Calculated properties

Within HSE06 on r2SCAN geometries, an O atom (bonded to 2 In and 2 Zn; 3.88 Å from the defect) at an O vacancy (charge +2; the missing O was bonded to 1 In, 1 Ga and 1 Zn; nearest metals Ga at 2.3 Å, In at 2.5 Å, Zn at 2.7 Å, Ga at 2.7 Å and Ga at 3.2 Å) in amorphous InGaZnO4 (remark: such values missed their lab check; a learned potential made the glass) is found to have an oxygen-17 quadrupolar coupling C_Q of -1.73 MHz.

Within DFT-r2SCAN, an O atom (bonded to 1 In, 1 Ga and 1 Zn; 3.29 Å from the defect) at an O vacancy holding one H (charge -1; as H on metal; the missing O was bonded to 3 In and 1 Ga; nearest metals Ga at 1.6 Å, In at 1.7 Å, In at 2.3 Å, In at 2.5 Å and Ga at 3.7 Å) in amorphous In-Ga-Zn-O (In:Ga:Zn = 3:2:1) (remark: such values missed their lab check; a learned potential made the glass; it may ionize in a larger cell; metals trap two of the electrons, and in HSE06 such forms are almost never as stable as charge +1) is found to have an oxygen-17 quadrupolar coupling C_Q of 4.90 MHz and a η (EFG) of 0.17.

Within LAK on r2SCAN geometries, an O atom (bonded to 2 In and 1 Ga; 3.66 Å from the defect) at interstitial H (charge +1; as a hydroxyl; nearest metals Ga at 2.5 Å, Ga at 2.6 Å, In at 2.7 Å, In at 3.0 Å and In at 3.0 Å) in amorphous indium gallium oxide with an atomic In:Ga ratio of 1:1 (remark: such values missed their lab check; a learned potential made the glass) is found to have an oxygen-17 quadrupolar coupling C_Q of 4.35 MHz.

Within r2SCAN with semicore states, an O atom (bonded to 3 In and 1 Zn at 1.95 to 2.38 Å) in amorphous In-Ga-Zn-O (In:Ga:Zn = 10:1:1) (quenched sample no. 4, free of defects) (remark: such values missed their lab check; a learned potential made the glass) is found to have an oxygen-17 quadrupolar coupling C_Q of 2.46 MHz.

Within LAK on r2SCAN geometries, an O atom (bonded to 2 In and 2 Zn; 3.53 Å from the defect) at an O vacancy (charge 0; the missing O was bonded to 1 In and 3 Zn; nearest metals In at 1.7 Å, Zn at 1.8 Å, Zn at 1.9 Å, Zn at 2.3 Å and Zn at 3.4 Å) in amorphous indium zinc oxide with an atomic In:Zn ratio of 1:3 (remark: such values missed their lab check; a learned potential made the glass) is found to have an oxygen-17 quadrupolar coupling C_Q of 2.72 MHz.

Within LAK on r2SCAN geometries, an O atom (bonded to 1 In and 3 Zn; 3.02 Å from the defect) at interstitial H (charge -1; as a hydroxyl; nearest metals Zn at 2.5 Å, In at 2.6 Å, Zn at 2.6 Å, Zn at 2.9 Å and Zn at 3.0 Å) in amorphous In-Ga-Zn oxide (In:Ga:Zn = 1:1:2) (remark: such values missed their lab check; a learned potential made the glass; it may ionize in a larger cell; metals trap two of the electrons, and in HSE06 such forms are almost never as stable as charge +1; includes a lasting rearrangement of the glass) is found to have an oxygen-17 quadrupolar coupling C_Q of -4.74 MHz.

Within HSE06 on r2SCAN geometries, an O atom (bonded to 2 In and 2 Zn at 2.01 to 2.15 Å) in amorphous In-Ga-Zn-O (In:Ga:Zn = 5:1:3) (quenched sample no. 3, free of defects) (remark: such values missed their lab check; a learned potential made the glass) is found to have an oxygen-17 quadrupolar coupling C_Q of -2.40 MHz.

An O atom (bonded to 2 In, 1 Ga and 1 Zn at 1.87 to 2.24 Å) in amorphous In-Ga-Zn-O (In:Ga:Zn = 2:1:2) (quenched sample no. 4, free of defects) was studied in r2SCAN with semicore states (remark: such values missed their lab check; a learned potential made the glass), where its oxygen-17 quadrupolar coupling C_Q equals 2.67 MHz.

Within LAK on r2SCAN geometries, an O atom (bonded to 1 In and 3 Zn; 3.73 Å from the defect) at interstitial H (charge -1; as H on metal; nearest metals Zn at 1.8 Å, In at 1.9 Å, Zn at 2.0 Å, Zn at 3.0 Å and In at 3.1 Å) in amorphous indium zinc oxide with an atomic In:Zn ratio of 1:1 (remark: such values missed their lab check; a learned potential made the glass; it may ionize in a larger cell; usually not the lowest form at this charge; the sign means little, as η is near 1) is found to have an oxygen-17 quadrupolar coupling C_Q of -2.12 MHz.

Within LAK on r2SCAN geometries, an O atom (bonded to 1 In and 2 Ga at 1.85 to 2.16 Å) in amorphous In-Ga-Zn-O (In:Ga:Zn = 2:1:1) (quenched sample no. 5, free of defects) (remark: such values missed their lab check; a learned potential made the glass; the sign means little, as η is near 1) is found to have an oxygen-17 quadrupolar coupling C_Q of 4.85 MHz.

An O atom (bonded to 1 In, 2 Ga and 1 Zn at 1.83 to 2.30 Å) in amorphous In-Ga-Zn-O (In:Ga:Zn = 1:2:1) (quenched sample no. 1, free of defects) was studied in LAK on r2SCAN geometries (remark: such values missed their lab check; a learned potential made the glass), where its oxygen-17 quadrupolar coupling C_Q equals 2.13 MHz.

An O atom (bonded to 3 In and 1 Zn; 2.56 Å from the defect) at interstitial H (charge -1; as H on metal; nearest metals Zn at 1.6 Å, In at 2.3 Å, In at 2.5 Å, Zn at 2.8 Å and In at 3.1 Å) in amorphous indium zinc oxide with an atomic In:Zn ratio of 1:2 was studied in HSE06 on r2SCAN geometries (remark: such values missed their lab check; a learned potential made the glass; the structure isn't a minimum in HSE06; usually not the lowest form at this charge; includes a lasting rearrangement of the glass), where its oxygen-17 quadrupolar coupling C_Q equals 3.77 MHz.